{"compound": "Au2CuSn3", "space_group": "C2/m", "method": "LDA", "remark": "doubtful: it includes the strain energy of another functional's geometry", "formation energy [eV per atom]": -0.17}